Calculated properties

With r²SCAN, we obtain for polar orthorhombic (Pca21) ZrO2 with Sr on 6.25% of the cation sites and Mo on 6.25% of the cation sites (stress-free, one quasi-random Zr28Sr2Mo2O64 cell, single domain, axis 1 the long one and 3 along the polarization as counted from fluorite) (remark: not checked against measurements; the polar phase is strongly distorted; uncertain, as one strain is very soft) a piezoelectric tensor component d31 of -38.4 pm/V, a piezoelectric tensor component d32 of -19.7 pm/V, a piezoelectric tensor component d15 of -11.1 pm/V and a piezoelectric tensor component d24 of 25.3 pm/V.
With r²SCAN, we obtain for Lu2ReC2 (Pnma) (r2SCAN structure, axes b < a < c) a ballistic-limit conductance per cross-sectional area, current crossing the (111) plane of 0.320 ×10¹⁵ S/m².
With rev-vdW-DF2//r2SCAN+rVV10, we obtain for the reaction AcOH → OAc* + H* (by O-H scission; AcOH = acetic acid) on pristine Cu(111) (0.88 nm² cell) (remark: not checked against measurements) a reaction energy with the products still adsorbed, referenced to the separated reactants of -0.72 eV.
With r²SCAN, we obtain for an extra La atom in amorphous sp²-bonded BN (charge +1, Fermi level at mid-gap, mean over cells' lowest sites) (remark: not checked against measurements; the glass is a bond-switching model; the glass settled further in some cells) an E_sol (ref. bulk La) of -3.19 eV and a solution energy with a gas-phase La atom as reference of -7.12 eV.